Simulation summary

GGA-PBE run on Ge6S3Se5Sn2 (No. 6) finished: computed direct gap E_g,dir = 0.821 eV
PET-MAD-S 1.6 (machine-learned potential) run on Ge2SbTa (11-20) surface (No. 160), 7.3 Å film finished: E_surf = 0.78 J/m²
WC run on Mg4Se9Ta2 (No. 165), neutral interstitial O, 30-atom cell finished: computed largest eigenvalue gap in the neighborhood of the Fermi level = 0.590 eV, computed energy of the lowest unoccupied state relative to the highest occupied state = 0.590 eV
MACE-MPA-0 (machine-learned potential) run on NiSi4Ti (No. 123) finished: second-order elastic constant C44 = 89.95 GPa, isotropic Poisson ratio (VRH) = 0.276, longitudinal sound velocity v_l (polycrystalline) = 7.517 km s⁻¹, shear sound speed (polycrystalline) = 4.183 km s⁻¹, θ_D from elastic constants = 564.0 K